DFT results

When a parallel bilayer of MoSi2N4 midway between AbBcBbA BcCaCcB and AbBcBbA CaAbAaC stacking (stacking written from the bottom layer up, anion sites capitalized, field-effect doping with two symmetric gates, 300 K electronic temperature, no relaxation upon doping) is calculated with rev-vdW-DF2 (remark: not checked against measurements), the electronic free energy relative to AbBcBbA BcCaCcB stacking with 3×10¹³ holes per cm² is 11.49 meV per unit cell, the electronic free energy relative to AbBcBbA BcCaCcB stacking with 1×10¹³ holes per cm² is 11.52 meV per unit cell, the electronic free energy relative to AbBcBbA BcCaCcB stacking with 0.3×10¹³ holes per cm² is 11.45 meV per unit cell, the electronic free energy relative to AbBcBbA BcCaCcB stacking with no carriers is 11.38 meV per unit cell, the electronic free energy relative to AbBcBbA BcCaCcB stacking with 0.3×10¹³ electrons per cm² is 11.45 meV per unit cell and the electronic free energy relative to AbBcBbA BcCaCcB stacking with 1×10¹³ electrons per cm² is 11.49 meV per unit cell.